First-principles data

r2SCAN meta-GGA run on YCu2 [P6/mmm] finished: density = 6.57 g/cm^3, energy relative to competing phases = 9 meV/atom, E_coh = 4.21 eV atom⁻¹, density of states at the Fermi level = 0.51 per eV per atom
r2SCAN+rVV10 run on Ac2NbO4N [Pnma, #62] finished: density = 7.55 g/cm^3, energy relative to competing phases = 12 meV/atom, E_coh = 6.94 eV atom⁻¹
DFT (PBEsol) run on ThPtP [P-6m2, #187] finished: density = 12.80 g/cm^3, density of states at the Fermi level = 0.66 per eV per atom
r2SCAN+rVV10 run on Tl5(HPO3)(PO4) [P1, #1] finished: density = 7.08 g/cm^3, energy relative to competing phases = 55 meV/atom, E_coh = 4.27 eV atom⁻¹
r2SCAN meta-GGA run on SmPdP [P6_3/mmc, #194] finished: density = 8.12 g/cm^3, energy relative to competing phases = -43 meV/atom, density of states at the Fermi level = 0.30 per eV per atom
r2SCAN+D4 run on schiavinatoite (NbBO4) finished: density = 5.26 g/cm^3, energy relative to competing phases = -61 meV/atom; vs measured: density 5.27 g/cm³ (zircon type, X-ray density)
r2SCAN meta-GGA run on ScMo3B4 [Amm2, #38] finished: density = 7.27 g/cm^3, energy relative to competing phases = 50 meV/atom, density of states at the Fermi level = 0.35 per eV per atom
r2SCAN meta-GGA run on rocksalt HfN finished: density = 13.86 g/cm^3, energy relative to competing phases = 38 meV/atom, density of states at the Fermi level = 0.30 per eV per atom; vs measured: density 13.94 g/cm³ (cubic, theoretical density)
r2SCAN meta-GGA run on Lu3GaO6 [R-3, #148] finished: density = 8.99 g/cm^3, energy relative to competing phases = 27 meV/atom, E_coh = 6.69 eV atom⁻¹
DFT (PBEsol) run on CaNbB4 [P6/mmm, #191] finished: density = 4.73 g/cm^3, density of states at the Fermi level = 0.42 per eV per atom
r2SCAN meta-GGA run on BaPd2Cd2 [P4/nmm] finished: density = 7.84 g/cm^3, energy relative to competing phases = 32 meV/atom, E_coh = 2.98 eV atom⁻¹, density of states at the Fermi level = 0.34 per eV per atom
r2SCAN meta-GGA run on PbB4O7 [Pmn2_1, #31] finished: density = 5.85 g/cm^3, energy relative to competing phases = -50 meV/atom, E_coh = 6.38 eV atom⁻¹; vs measured: density 5.85 g/cm³
r2SCAN meta-GGA run on YZn2Ga6P8 [R-3m, #166] finished: density = 4.29 g/cm^3, E_coh = 3.61 eV atom⁻¹, density of states at the Fermi level = 0.136 per eV per atom
r2SCAN meta-GGA run on TcO3 [P4/nmm, #129] finished: density = 4.63 g/cm^3, energy relative to competing phases = 4 meV/atom, E_coh = 5.14 eV atom⁻¹, density of states at the Fermi level = 0.25 per eV per atom
DFT (PBEsol) run on Cs3SbSe3 [P2_13, #198] finished: density = 4.31 g/cm^3
rev-vdW-DF2 run on Ca2SbI [I4_1/amd, #141] finished: density = 4.08 g/cm^3, energy relative to competing phases = 23 meV/atom
r2SCAN meta-GGA run on AcScS3 [Pnma] finished: density = 5.35 g/cm^3, E_coh = 5.68 eV atom⁻¹
r2SCAN+rVV10 run on K4Hf3Se14 [C2/c, #15] finished: density = 4.93 g/cm^3, E_coh = 4.06 eV atom⁻¹
r2SCAN+rVV10 run on Si6ICl2 [C2/m, #12] finished: density = 2.72 g/cm^3, energy relative to competing phases = 62 meV/atom, E_coh = 4.08 eV atom⁻¹
r2SCAN meta-GGA run on V3BN [Cmcm] finished: density = 6.02 g/cm^3, E_coh = 6.00 eV atom⁻¹, density of states at the Fermi level = 0.482 per eV per atom
r2SCAN+D4 run on Ti2O3(C2O4) [P-1, #2] finished: density = 3.18 g/cm^3, energy relative to competing phases = 98 meV/atom
r2SCAN meta-GGA run on ZrNi2Al5 [I4/mmm] finished: density = 4.93 g/cm^3, energy relative to competing phases = 3 meV/atom, E_coh = 4.74 eV atom⁻¹, density of states at the Fermi level = 0.29 per eV per atom
r2SCAN meta-GGA run on Pa3Ni3Sn4 [I-43d] finished: density = 10.80 g/cm^3, energy relative to competing phases = -90 meV/atom, E_coh = 5.13 eV atom⁻¹, density of states at the Fermi level = 1.05 per eV per atom
r2SCAN meta-GGA run on AuSn3Sb6 [R-3m] finished: density = 7.64 g/cm^3, energy relative to competing phases = 60 meV/atom, E_coh = 2.83 eV atom⁻¹, density of states at the Fermi level = 0.40 per eV per atom